Computed values

Q: What does r2SCAN+rVV10 give for Ag4SiTe5 (I4, #79) (remark: metallic, and in good metals electrons carry most of the heat)?
A: The ratio of bulk modulus to shear modulus is 2.54, the longitudinal sound velocity is 3.35 km/s, the transverse sound velocity is 1.70 km/s, the average elastic wave velocity v_m is 1.91 km/s, the Debye temperature T_D is 196 K and the lower limit of lattice thermal conductivity is 0.45 W/m-K.

Q: What does DFT-r2SCAN give for La2PtZnIn (P2_1/m, #11) (remark: metallic, and in good metals electrons carry most of the heat)?
A: The ratio of bulk modulus to shear modulus is 2.23, the longitudinal sound velocity is 3.35 km/s, the transverse sound velocity is 1.77 km/s, the average elastic wave velocity v_m is 1.98 km/s, the Debye temperature T_D is 199 K and the lower limit of lattice thermal conductivity is 0.44 W/m-K.

Q: What does DFT-r2SCAN give for LaY3Au2 (Pmc2_1, #26) (remark: metallic, and in good metals electrons carry most of the heat)?
A: The ratio of bulk modulus to shear modulus is 2.91, the longitudinal sound velocity is 3.31 km/s, the transverse sound velocity is 1.61 km/s, the average elastic wave velocity v_m is 1.81 km/s, the Debye temperature T_D is 178 K and the lower limit of lattice thermal conductivity is 0.40 W/m-K.

Task: estimate the DFT-r2SCAN result for CrZrSe3 (R-3, #148) (remark: metallic, and in good metals electrons carry most of the heat).
Answer: ratio of bulk modulus to shear modulus 1.88, longitudinal sound velocity 4.69 km/s, transverse sound velocity 2.62 km/s, average elastic wave velocity v_m 2.91 km/s, Debye temperature T_D 307 K and lower limit of lattice thermal conductivity 0.69 W/m-K